DFT results

compound; space group; system; theory; remark; result
reaction CHC(CF3)O* + O* → CC(CF3)O* + OH* on the Ru(0001) surface; -; -; optB88-vdW//rev-vdW-DF2; the same calculation in rev-vdW-DF2 missed its lab check; activation barrier from the separately adsorbed reactants 1.63 eV
Ga adatom on a free-standing 1H-MoSe2 monolayer with a V_Se2 column vacancy (top and bottom Se of the same column missing); -; -; HSE06+rVV10 on r2SCAN+rVV10 geometries; the same calculation in r2SCAN+rVV10 missed its lab check; "binding energy (at its deepest site, against the free atom, positive if bound) 2.64 eV; energy relative to the free atom (at the transition state for passing through) -0.86 eV; energy relative to an adatom on the pristine sheet (at its deepest site) -1.29 eV; energy relative to an adatom on the pristine sheet (at the transition state for passing through) 0.49 eV"
Pd + Xe system (two neutral atoms in free space); -; lowest-energy electronic solution found, classical scattering integral over the repulsive part of the pair potential, energy as E_CM; scalar-relativistic LDA; not checked against measurements; "momentum-transfer cross section (at 100 eV) 5.31 Å²; momentum-transfer cross section (at 300 eV) 3.53 Å²; momentum-transfer cross section (at 1000 eV) 2.01 Å²; momentum-transfer cross section (at 3000 eV) 1.09 Å²"
low quartz (SiO2); -; chromium substitutional on silicon, charge -2, spin 2, about C2 symmetry, nucleus: Cr with 4 O at 1.97 to 1.98 Å, part of the defect and with the most spin; PBEsol on HSE06 geometries; -; net spin on the atom (in its Voronoi cell) 3.573 electrons
Cl2 adsorbed on Si(100)-(2×1) with one OH and one H per dimer, all OH on the same side of the row; -; undissociated, 0.85 molecules/nm²; RPBE-D3//r2SCAN+rVV10; "not checked against measurements; at best metastable, as a reacted form is lower in r2SCAN+rVV10"; adsorption energy (negative if bound) -0.33 eV
the third transition state in the aqueous cleavage of the Si-N bond of Si(NH2)(OH)2-NHSiH3 (a cluster model of silicon nitride) by H3PO4; -; "3 further explicit waters, etchant at 1 mol/L, associative path; at this point: Si-N breaks"; B3LYP-D4/C-PCM; -; "Si-N distance (bond to the leaving group) 2.649 Å; magnitude of the imaginary frequency 94 cm-1"
clean W(110); -; "reaction Hf(NO3)4 → HfN4O12* (with its ring open) at a full inhibitor layer of bis(dimethylamino)dimethylsilane (bound by SiMe2(NMe2)2 → SiC4H12N* + C2H6N*; 1.3 per nm²), less one molecule per cell,, supercell area 1.48 nm², p_gas = 10 Pa"; transition-state theory on rev-vdW-DF2//r2SCAN+rVV10; "not checked against measurements; an upper limit; with estimated vibrations"; log10 of the reaction probability per collision (250 °C) 0.0
amorphous Al2O3 with 7.2 OH per nm²; -; "reaction O-[C4H12NSi]* + MoO2Cl2 → O-MoOCl2(O[C4H12NSi])* at a full inhibitor layer of bis(dimethylamino)dimethylsilane (bound by SiMe2(NMe2)2 + H* → SiC4H12N* + C2H7N; 1.8 per nm²), 1.11 nm² cell, gas at 10 Pa"; transition-state theory on HSE06-D3(BJ)//r2SCAN+rVV10; "not checked against measurements; one patch of a glass that a learned potential made; the product can fall back, so it assumes a further step that takes 1 s; the slab has a lower form; with estimated vibrations"; "log10 of the net rate per site in s⁻¹, ignoring competing reactions (250 °C) -9.7; log10 of the net rate per site in s⁻¹, ignoring competing reactions (400 °C) -6.2; log10 of the net rate per site in s⁻¹, ignoring competing reactions (550 °C) -7.2"
gas-phase reaction SiCl(CH3)3 + cyclo[NHSiH2NHSiH2] → Si(CH3)3(cyclo[NSiH2NHSiH2]) + HCl; -; "second reactant: a molecular model of a silazane ring of two Si; surface modeled: silicon nitride"; ωB97M-V//ωB97X-D3(BJ); "not checked against measurements; a structure keeps a stray imaginary mode"; "reaction enthalpy at 298 K 28.1 kJ/mol; Gibbs energy of reaction at 100 °C and 1 bar 29.7 kJ/mol; Gibbs energy of reaction at 200 °C and 1 bar 31.0 kJ/mol; Gibbs energy of reaction at 300 °C and 1 bar 32.3 kJ/mol; Gibbs energy of reaction at 400 °C and 1 bar 33.7 kJ/mol"
La2Te5; Cmcm, No. 63; geometry optimized at the r²SCAN level, axis convention a < c < b; LAK; without dispersion, so weakly bound layers or chains may lie too far apart; mean Fermi velocity 14.8 ×10⁵ m/s
ScCl; R-3m; -; rev-vdW-DF2; open d shells are described poorly without a U; volume 23.0 Å³ per atom
electron-attachment-induced cleavage of vapor-phase CH2FBr into neutral CH2F and the atomic bromine anion; -; -; r2SCAN-D4//ωB97X-D3(BJ); not checked against measurements; thermochemical threshold energy at 0 K -0.48 eV
gas-phase abstraction from MoOF4 by atomic hydrogen to form MoOF3 and HF; -; -; PW6B95-D3(BJ) on a saddle from the learned potential OrbMol-v2; "not checked against measurements; DFT didn't confirm this saddle"; transition-state electronic energy relative to the separated reactants (doublet path) 65.1 kJ/mol
amorphous In-Zn mixed oxide with a molar In-to-Zn ratio of 1:3; -; "12 O atoms (those within 4 Å of the defect) at an O vacancy (charge +2; the missing O was bonded to 1 In and 3 Zn; nearest metals Zn at 2.1 Å, In at 2.2 Å, Zn at 2.3 Å, Zn at 2.4 Å and In at 3.4 Å)"; r2SCAN; "not checked against measurements; a learned potential made the glass; includes a lasting rearrangement of the glass; without the cell's charged background, about 0.2 eV higher per unit of positive charge"; mean initial-state O 1s binding-energy shift (relative to the same atoms without the defect) 0.15 eV
gaseous Rh(dmae); -; name: (2-dimethylaminoethoxo)rhodium; B2GP-PLYP-D3(BJ)//ωB97X-D3(BJ); a ground state's spin is unsure; electronic energy of the triplet relative to the singlet 0.00 eV
wurtzite-type GaN with yttrium substituted on 33.3% of the cation sites; -; zero pressure, one Ga32Y16N48 SQS; LDA; not checked against measurements; electromechanical coupling kt² 11.9 %